According to ωB97M-V//r2SCAN+rVV10, the ligand transfer F* + HCOOH → HCOO* + HF, which hands HCOO to a top Hf atom (originally bonded to 5 F and 3 O) on fluorinated monoclinic HfO₂(1̄11) surface at a F coverage of 18.3 nm⁻² (1.31 nm² cell) (remark: not checked against measurements; the starting site has a lower form; the surface is metastable, as it has a lower form) has an adsorption energy before reaction (negative if bound) of -1.28 eV, a reaction energy (from the separated reactants to the adsorbed products, before desorption) of -0.05 eV and a reaction energy (from the separated reactants to the separated products, in the surface's lowest form found) of -0.35 eV.

At the DFT-PBEsol level, ZrIr in Cmcm (r2SCAN structure, axes a < c < b) shows a product ρλ of resistivity and mean free path (constant mean free path, along a) of 9.72 ×10⁻¹⁶ Ω m², a product ρλ of resistivity and mean free path (constant mean free path, along b) of 42.8 ×10⁻¹⁶ Ω m², a product ρλ of resistivity and mean free path (constant mean free path, along c) of 20.1 ×10⁻¹⁶ Ω m² and a product ρλ of resistivity and mean free path (constant mean free path, from the conductivity's mean over directions) of 17.0 ×10⁻¹⁶ Ω m².

According to DFT (r2SCAN), Sr+Zr co-substituted AlN in the zinc blende structure (cation site fractions: Sr 16.7%, Zr 16.7%) (stress-free, one quasi-random Al32Sr8Zr8N48 cell) (remark: not checked against measurements) has a lattice constant a of 4.657 Å.

According to ωB97M-V//ωB97X-D3(BJ), gaseous ReO2(OH)⁻ (anion of: hydroxodioxorhenium) has a ground-state spin multiplicity of 2.

According to transition-state theory on r2SCAN+rVV10, the reaction O-H* + Ru(tmm)(CO)3 → O-Ru(CO)3(tmm·H)* (Ru(tmm)(CO)3 = tricarbonyl(trimethylenemethane)ruthenium) at a full inhibitor layer of 1,3-dimethylimidazol-2-ylidene (bound by IMe + H* → C5H9N2*; 0.7 per nm²) on amorphous SiO2 with 4.1 OH per nm² (1.45 nm² cell, gas at 10 Pa) (remark: not checked against measurements; one patch of a glass that a learned potential made; the slab has a lower form; with estimated vibrations) has a Arrhenius activation energy of the reaction from the adsorbed state (250 °C) of 1.16 eV, a log10 of the prefactor of the reaction from the adsorbed state in s⁻¹ (250 °C) of 12.0, a log10 of the rate constant of the reaction from the adsorbed state in s⁻¹ (250 °C) of 0.8, a log10 of the reverse rate constant in s⁻¹ (250 °C) of 3.4 and a log10 of the forward rate per site in s⁻¹, ignoring the reverse reaction (250 °C) of -6.8.

According to ωB97X-D3(BJ), the insertion channel of the gas-phase SiF₂ + TiBr₄ reaction leading to Ti(SiBrF₂)Br₃ has a Ti-Br distance (broken bond, in the product) of 3.86 Å, a Ti-Br Mayer bond order (broken bond, in the product) of 0.06, a Ti-Si distance (new bond in the product) of 2.49 Å, a Ti-Si Mayer bond order (new bond in the product) of 0.92, a Si-Br distance (new bond in the product) of 2.19 Å and a Si-Br Mayer bond order (new bond in the product) of 1.20.

According to r2SCAN on r2SCAN+rVV10 geometries, the reaction Hf-O + HCl → Hf-Cl + H-O of one molecule with one Hf-O bond in amorphous-phase HfSiO₄ (at one 2.16 Å bond picked as typical, with the attacked Hf bonded to 7 O, and the leaving O to 1 Si and 2 Hf at angles of 91° and 137° to the bond) (remark: the same calculation in r2SCAN+rVV10 missed its lab check on reaction energies; a learned potential made the glass; the search is unsure in glasses with a metal; the attacked bond doesn't fully break) has a reaction energy (from the free gas and the empty glass, negative if favourable) of 0.70 eV.

At the rev-vdW-DF2 level, N in place of one Si atom 3.1 Å below the Si-terminated PtSi(011) surface (axes b < a < c, N relaxes off the site) (remark: this method missed its lab check on pure metals; a host atom moved far off its site; metastable, as the impurity lies lower away from the site; reference state: a whole plane shifted sideways, so it may depend on the slab's size) shows a segregation energy (from the like site 5.1 Å deep, negative if this site is favored) of 0.03 eV.

According to DFT (r2SCAN), an In atom (bonded to 6 O at 2.14 to 2.37 Å) in amorphous In-Ga-Zn-O (In:Ga:Zn = 3:1:1) (defect-free, quenched sample 3) (remark: such values missed their lab check, which had only other elements; a learned potential made the glass) has a quadrupole coupling C_Q of ¹¹⁵In of -100 MHz and a field-gradient asymmetry η of 0.71.

According to B3LYP-D4/C-PCM, the transition state in the aqueous oxidation of the Si-B bond of Si(OH)3-BH3⁻ (a cluster model of boron-doped silicon) by peracetic acid (3 further explicit waters, etchant at 1 mol/L, one-step oxidation; at this point: Si-O forms, B-O forms, Si-B breaks and O-O breaks) has a Si-B distance (bond to the leaving group) of 2.038 Å, a magnitude of the imaginary frequency of 579 cm-1, a Si-O distance (forming bond) of 2.357 Å and an angle between the forming bond and the bond to the leaving group of 71 degrees.

At the r2SCAN + Boltzmann transport level, N-adsorbed fcc Cu(100), 1 N atom per simulation cell (102 Å² surface cell) (remark: this method missed its lab check) shows a diffuseness 1 - p of electron scattering (share of drift momentum lost, 0 if specular) of 0.605, an added resistivity times thickness per surface of a thick film of 6.90 μΩ cm nm, a diffuse-scattering cross-section per defect of 61.2 Å² and a rise in resistivity times thickness over the clean surface's, scaled to one defect per nm² of 6.98 μΩ cm nm.

According to LDA + Kubo-Greenwood on PBEsol geometries, randomly placed Si atoms on Co sites in CoSi2 in Fm-3m (12.1 per 100 lattice sites, or 36% of the Co sites, atoms at rest, averaged over directions) (remark: not checked against measurements; a cell changed shape, which a film might not allow) has a residual resistivity of 130 μΩ cm and a residual resistivity per defect concentration of 11 μΩ cm per % of sites.

According to rev-vdW-DF2, O₂ dissociation (O₂* → 2 O*) on Ru(0001) with 1.3 preadsorbed Cp ligands per nm² (1.59 nm² cell) has a O-O distance in the transition state (breaking bond) of 1.57 Å, a magnitude of the transition state's imaginary frequency (rigid slab) of 310 cm-1, a net Bader charge on the adsorbate in the transition state of -0.99 e and a zero-point correction to the forward barrier of -0.03 eV.

According to DFT (r2SCAN), C in an interstitial position in Ir in Fm3̄m (most stable site, C next to 6 Ir) has a shortest C-Ir distance of 2.03 Å and a distance of C from the nearest ideal Ir site of 1.93 Å.

At the harmonic transition-state theory on optB88-vdW//rev-vdW-DF2 level, the reaction PH* → H* + P* on Mo/N-terminated β-Mo2N(001) (remark: the same calculation in rev-vdW-DF2 missed its lab check on barriers; the saddle is mainly another motion than the bond's breaking) shows a log10 of the backward rate constant in s⁻¹ (300 °C, per site at unit coverages) of 5.7.

According to harmonic transition-state theory on rev-vdW-DF2, the reaction C₂H₄* → 2 CH₂* on Si-terminated tetragonal WSi₂(112) (remark: this method missed its lab check on barriers) has a log10 of the forward rate constant in s⁻¹ (200 °C) of -4.2, a log10 of the forward rate constant in s⁻¹ (300 °C) of -1.1, a log10 of the forward rate constant in s⁻¹ (400 °C) of 1.1 and a log10 of the reaction probability per collision from the gas (300 °C) of -6.5.